Calculated properties

CdHgTe2 (P-4m2) by Stillinger-Weber (force field) -> highest zone-centre vibration of the computed cell 193.6 cm⁻¹, energy of mixing from HgTe and CdTe in the F-43m structure 0.02 meV/atom
ZrSnS4 (P2/m, No. 10), 2D form, 2-layer slab by r²SCAN+rVV10 -> cleavage energy 0.3 J/m²
ordered Cd0.25Mg0.75O (P-4m2, No. 115), copper dopant on a magnesium site (CuMg) (site 2 of 2), 1/12 substitution by r2SCAN meta-GGA -> lattice constant a 3.345 Å, lattice constant c 9.169 Å, mean distance from the doped site to its 4 nearest neighbours 1.984 Å, change in volume per atom -0.296 %
Hf3S4Se2, sheet by r2SCAN meta-GGA -> electron affinity 5.0 eV
SrPbZrTiO6 (I-4), (100) surface, 11.4 Å film by revPBE -> electron affinity 3.0 eV
CaMgSnPBr3 (Pmmm) by r2SCAN meta-GGA -> volume 28 Å³ per atom
ordered Hf0.25Zr0.5Ti0.25O2 (I-4, No. 82), neutral vacant zirconium site (VZr) (4-fold site), supercell size: 24 atoms, reference: pure elements by revTPSS (remark: doubtful: it includes the strain energy of another functional's geometry) -> formation energy 16.4 eV
Pb2SO, 2D form by DFT (PBE) (remark: doubtful) -> lattice constant a 4.614 Å
ruthenium diboride (Pmmn, No. 59), neutral oxygen interstitial (O_i), B-rich limit, 24-atom supercell by MACE-MPA-0 (machine-learned potential) -> formation energy 1.3 eV
cubic spinel zinc gallate, neutral vacant zinc site (VZn), supercell size: 28 atoms, reference: pure elements by MACE-MPA-0 (machine-learned potential) -> formation energy 6.2 eV
Pt4SiGe3 (Pm) by DFT (PBEsol) -> density of states within about 0.4 eV of the Fermi level 0.270 states/eV per atom
CGe2Si5 (R3m), As substituting for Ge (site 2 of 2), 1 in 8 by DFT (PBE) -> lattice constant a 3.757 Å, lattice constant c 36.88 Å, mean distance from the doped site to its 4 nearest neighbours 2.423 Å, change in volume per atom 0.239 %
Hf2TiCN2 (P-3m1, No. 164) by DFT-LDA -> density of states within about 0.4 eV of the Fermi level 0.323 states/eV per atom
ordered Ta0.5Nb0.5N (Pmm2, No. 25), antimony dopant on a tantalum site (SbTa), -1% biaxial strain in the (010) plane ({11-20} of the parent hexagonal lattice), 25% Sb doping by DFT-LDA -> density of states within about 0.4 eV of the Fermi level 0.135 states/eV per atom
hexagonal graphite (carbon), neutral lattice vacancy (VC) (site 2 of 2), 36-atom host supercell by vdW-DF-cx (remark: doubtful: the moment doesn't fit the electron count, so bands are partly filled on this k-mesh) -> net spin moment of the cell 1.473 μB, largest spin moment on one atom 0.346 μB
IrCo2Ni, (100) slab, film thickness ca. 10 Å, Miller indices {100} in the underlying tetragonal lattice, Rh substitution at the outermost Co positions by r2SCAN meta-GGA -> work function 4.7 eV